DFT results

Compound, System, Functional, Remark, Result
"clean (010)-oriented NiSi surface (Pnma convention, b shorter than a and c)", "surface Ni atom (bonded to 4 Si, and to Cl and W of the adsorbate; 0.4 Å above the adsorbate-free surface's top heavy atom) beside reacted WCl6 (split into Cl4W (on Ni and Si) and 2 × Cl (on Si)), adsorption density 0.89 nm⁻²", r2SCAN ΔSCF on r2SCAN+rVV10 geometries, "its lab check passed, but had no case like this; the thin slab distorts; the surface is metastable, as it has a lower form; other products may be lower", nickel 2p3/2 core-electron binding energy shift (ΔCEBE) from the same level in the substrate -0.74 eV; initial-state contribution to the Ni 2p3/2 core-level shift relative to the substrate peak -0.57 eV; final-state contribution to the Ni 2p3/2 core-level shift relative to the substrate peak -0.17 eV
clean RuAl(110), "P atom (in HP; bonded to H, and to 2 Ru of the surface) of reacted PH3 (split into HP (on Ru) and 2 × H (on Ru)), adsorption density 1.00 nm⁻²", r2SCAN ΔSCF on r2SCAN+rVV10 geometries, not checked against measurements; other products may be lower, "shift in P 2p3/2 core ionisation energy (binding energy plus adsorbate-free surface work function) relative to phosphorus attached to 3 H in PH3 gas -3.24 eV; initial-state (IS) shift of the P 2p3/2 core-electron binding energy from that of P attached to 3 H in gaseous PH3, corrected by adding the adsorbate-free surface's work function 1.30 eV; screening contribution to the P 2p3/2 binding energy shift with respect to P bound to 3 H in gaseous PH3, with the work function of the adsorbate-free surface added -4.54 eV"